Compound & Symmetry & System & Method & Result & experiment \\
\hline
RbAc₂CuTeSe₃ & Cmcm, orthorhombic & - & DFT (r2SCAN) & density 5.93 g/cm³; ΔE vs. competing phases 44 meV/atom; E_coh per atom 4.42 eV per atom & - \\
TiPN₃ & C2/c, monoclinic & - & DFT (r2SCAN) & density 3.83 g/cm³; ΔE vs. competing phases -94 meV/atom; E_coh per atom 5.58 eV per atom & - \\
Pb2Bi & I4/mmm & - & DFT (r2SCAN) & density 10.99 g/cm³; ΔE vs. competing phases 74 meV/atom; E_coh per atom 2.56 eV per atom; electronic density of states at the Fermi level N(EF) 0.50 per eV per atom & - \\
KNaNb₂O₆ (potassium sodium niobate) & R3, rhombohedral & - & DFT (r2SCAN) & density 4.50 g/cm³; ΔE vs. competing phases 14 meV/atom; E_coh per atom 5.93 eV per atom & K0.5Na0.5NbO3 (alloy, monoclinic perovskite): density 4.54 g/cm³ (ceramic, X-ray density, X-ray diffraction) \\
Bi₇Ta₃O₁₈ & C2/m, monoclinic & - & DFT (r2SCAN) & density 9.33 g/cm³; ΔE vs. competing phases 4 meV/atom; E_coh per atom 5.27 eV per atom & Bi7Ta3O18 (phase not stated): density 9.395 g/cm³ (from XRD lattice parameters) \\
RbNaH₃ & Pm3̄m, cubic & - & BEEF-vdW & density 1.92 g/cm³; electronic density of states at the Fermi level N(EF) 0.35 per eV per atom & - \\
CaHgOBr₂ & P2₁/c, monoclinic & - & r2SCAN+rVV10 & density 5.75 g/cm³; E_coh per atom 3.39 eV per atom & - \\
Y3Os8B6 & Fmmm & - & DFT (PBE) & density 13.20 g/cm³; ΔE vs. competing phases 40 meV/atom; E_coh per atom 7.27 eV per atom; electronic density of states at the Fermi level N(EF) 0.67 per eV per atom & - \\
RhBe4Ge & F-43m & - & DFT (PBE) & density 5.87 g/cm³; ΔE vs. competing phases 89 meV/atom; E_coh per atom 4.31 eV per atom; electronic density of states at the Fermi level N(EF) 0.19 per eV per atom & - \\
Nd₃CuSnS₇ & P6₃, hexagonal & - & DFT (r2SCAN) & density 5.08 g/cm³; ΔE vs. competing phases -24 meV/atom & density 5.267 g/cm³ (hexagonal, calculated from X-ray cell) \\
K5Ti3O6F5 & P21/m & no spin & r2SCAN+rVV10 & density 3.32 g/cm³; E_coh per atom 5.29 eV per atom & - \\
KBaScF₆ & Imm2, orthorhombic & - & DFT (r2SCAN) & density 3.95 g/cm³; ΔE vs. competing phases 110 meV/atom; E_coh per atom 5.26 eV per atom & - \\
In₁₃N₃ & R3m, rhombohedral & - & r2SCAN+rVV10 & density 7.14 g/cm³; E_coh per atom 3.06 eV per atom; electronic density of states at the Fermi level N(EF) 0.26 per eV per atom & - \\
Ca(IO₃)₂ (calcium iodate) & P2₁/c, monoclinic & - & r2SCAN+rVV10 & density 4.71 g/cm³; E_coh per atom 3.61 eV per atom & Ca(IO3)2 (lautarite, P21/c): density 4.59 g/cm³ (single crystal, natural crystal) \\
Ba₂OsH₆ & Fm3̄m, cubic & - & r2SCAN+rVV10 & density 6.09 g/cm³; ΔE vs. competing phases -204 meV/atom; E_coh per atom 3.66 eV per atom & - \\
Cu₂P & Fm3̄m, cubic & - & DFT (r2SCAN) & density 6.50 g/cm³; ΔE vs. competing phases -24 meV/atom; E_coh per atom 3.85 eV per atom; electronic density of states at the Fermi level N(EF) 0.38 per eV per atom & Cu2P (phase not stated): density 6.4 g/cm³ \\